ωB97M-V//ωB97X-D3(BJ) run on gaseous PbH, name: lead monohydride finished: Pb 6p contribution to the orbital occupied by the extra electron at the optimized anion geometry = 100 %, RMS radius of the excess-electron orbital in the relaxed anion = 2.2 Å